InSbO3 [R-3] by DFT (r2SCAN) (remark: doubtful: it includes the strain energy of another functional's geometry) → energy of formation -1.6 eV/atom
tetragonal TaIr₅Al₄ [P4/mmm, no. 123], niobium on the tantalum site, on 1 of 4 sublattice sites by optB86b-vdW → density of states within about 0.4 eV of the Fermi level 0.213 states/eV per atom
BSe [Fmm2], sheet, 3 layers by HSE06+D3 → calculated band gap 3.1 eV
PtPdSi2 [Pmc21] by DFT (r2SCAN) → density of states within about 0.4 eV of the Fermi level 0.242 states/eV per atom
monoclinic ordered InSe₀.₁₂₅S₀.₈₇₅ [Pm, no. 6], bromine on the sulfur site (site 1 of 7), on 1 of 14 sublattice sites by AM05 → calculated widest gap near the Fermi level 0.812 eV, calculated gap between filled and empty levels 0.000 eV
hexagonal Ta₃AsP₂(112̄0) surface [P6̄m2, no. 187], 6.6 Å thick by r²SCAN+SOC (remark: doubtful: it includes the strain energy of another functional's geometry) → surface energy 2.4 J/m2
rhombohedral ordered AgSn₀.₅Ge₀.₅Br₃ [R3, no. 146], iodine on the bromine site (site 1 of 2), on 1 of 18 sublattice sites by hybrid DFT (HSE06) → calculated widest gap near the Fermi level 3.375 eV, calculated gap between filled and empty levels 3.375 eV
orthorhombic SnSi₅ [Cmc2₁, no. 36], neutral vacant silicon site (site 3 of 5), simulation box of 36 atoms by WC (remark: doubtful: a label or description may not fit the structure that was computed) → density of states within about 0.4 eV of the Fermi level 0.201 states/eV per atom
Mo2GaC MAX phase [P63/mmc], Au substituting for Mo, 1 in 16 by DFT (r2SCAN) → lattice constant a 3.050 Å, lattice constant c 13.30 Å, mean distance from the doped site to its 3 nearest neighbours 2.463 Å, change in volume per atom 1.192 %
tetragonal Ge₃C₂ [I4̄m2, no. 119], neutral vacant germanium site (site 1 of 4), 50-atom cell, Ge-rich growth conditions by DFT (r2SCAN) → defect formation energy 4.6 eV
tetragonal YZrBi [I4/mmm, no. 139] by r²SCAN+SOC → density of states within about 0.2 eV of the Fermi level 0.975 states/eV per atom
tetragonal Tl₂PtCl₄Br₂ [I4/mmm, no. 139], antimony on the platinum site, on 1 of 4 sublattice sites by DFT (r2SCAN) → lattice constant a 7.102 Å, lattice constant c 10.14 Å, mean distance from the doped site to its 6 nearest neighbours 2.569 Å, change in volume per atom 1.685 %
rhombohedral Sc₃BPb [R3̄m, no. 166], arsenic on the lead site, on 1 of 7 sublattice sites by WC (remark: doubtful: it includes the strain energy of another functional's geometry) → substitution energy -0.5 eV
trigonal HfZrO [P3m1, no. 156], neutral vacant oxygen site, simulation box of 27 atoms by DFT (r2SCAN) → density of states within about 0.4 eV of the Fermi level 0.337 states/eV per atom
trigonal NaLi₂LaP₂ [P3̄m1, no. 164] by r²SCAN+SOC (remark: doubtful: it includes the strain energy of another functional's geometry) → energy of formation -1.1 eV/atom
Sr2MnO3F [P4/nmm], (100) surface, 3.8 Å film by DFT (r2SCAN) (remark: not the ground state) → mean distance to the nearest neighbour 2.125 Å, distance between the film's outermost nuclei 3.532 Å, shortest distance between two atoms 1.847 Å
monoclinic BaAgI₃(001) surface [C2/m, no. 12], 15.2 Å thick by hybrid DFT (HSE06) → calculated band gap 3.7 eV
hexagonal Ti₄AlN₃ [P6₃/mmc, no. 194], calcium on the titanium site (3-fold site), 12.5% Ca substitution by WC (remark: doubtful: a missing or small moment may come from starting with too little spin, or none) → net spin moment of the cell 0.000 μB, largest spin moment on one atom 0.000 μB
trigonal SrMgIrO₆(112̄0) surface [P312, no. 149], 7.8 Å thick by DFT (r2SCAN) → density of states within about 0.2 eV of the Fermi level 0.290 states/eV per atom
CsIBr2 [R-3m], (11-20) surface, 16.1 Å film by hybrid DFT (HSE06) → calculated band gap 2.9 eV
monoclinic TiSn₃S₃Se₅ [Pm, no. 6] by HSE06+D3 → calculated smallest direct gap 0.951 eV
Ge3Si [P3], neutral Si vacancy (site 1 of 3), 72-atom cell, Ge-rich by DFT (r2SCAN) (remark: doubtful) → defect formation energy 2.8 eV
orthorhombic MnFe₈Pt₃ [Cmmm, no. 65], neutral iron antisite on the platinum site (next to 10 Fe and 2 Mn), simulation box of 24 atoms by DFT-PBEsol (remark: not the ground state) → mean outward shift of the defect site's first shell of neighbours -0.042 Å, largest shift of a host atom 0.073 Å
trigonal Co₆Ni₇Cu [P3m1, no. 156] by EAM (force field) → elastic constant C44 57.29 GPa, Poisson's ratio (Hill average) 0.316
tetragonal Cs₂MoOCl₅(100) surface [I4mm, no. 107], 14.3 Å thick by DFT-PBEsol → net moment 0.1 μB/atom
hexagonal LaIr₂Al₃ [P6/mmm, no. 191], strontium on the lanthanum site, on 1 of 6 sublattice sites by optB88-vdW (remark: doubtful: it includes the strain energy of another functional's geometry) → substitution energy 0.7 eV
rhombohedral BaMg₂Ag₄Zn [R3̄m, no. 166], platinum on the silver site (13-fold site), on 1 of 16 sublattice sites by hybrid DFT (HSE06) → density of states within about 0.4 eV of the Fermi level 0.359 states/eV per atom
orthorhombic Ag₆Au₂Al [Immm, no. 71] by DFT-PBEsol → density of states within about 0.4 eV of the Fermi level 0.283 states/eV per atom, highest zone-centre vibration of the computed cell 208.6 cm⁻¹, energy of mixing from Ag8Al and Au8Al in the I4/mmm structure -31.01 meV/atom
tetragonal Sc₂RuZn₄(100) surface [P4/nmm, no. 129], 10.0 Å thick by hybrid DFT (HSE06) → density of states within about 0.2 eV of the Fermi level 0.212 states/eV per atom
KHgSe, (001)-oriented film, film thickness ~7 Å, plane indexed on the ordered lattice, Rb replacing the outermost K atoms by HSE06@PBE → ionization energy 3.2 eV
Pd5SnSe2, Ni substituting for Pd (10-fold site) in a sheet, 1 in 20 by PET-OMat-S+D3(BJ) (machine-learned potential) → substitution energy 0.2 eV
rhombohedral CaBi₂O₄ [R3̄m, no. 166], 2D sheet, 1-layer-thick film by hybrid DFT (HSE06) (remark: doubtful: it includes the strain energy of another functional's geometry) → energy of formation -1.7 eV/atom